Calculated properties

Y2NF3 (space group I-42d) / r2SCAN+rVV10 / magnetic moment per atom: 0.00 μ_B/atom
Ba2FeWO8 (space group I-4) / HSE06 / calculated direct gap E<sub>g</sub>^dir: 3.54 eV
Cu7HgTeI7 (space group R3m) / r2SCAN / V/N: 28.5 Å^3/atom
AuPO<sub>3</sub> (space group C2/c, no. 15) / r2SCAN+rVV10 / calculated electronic band gap: 1.64 eV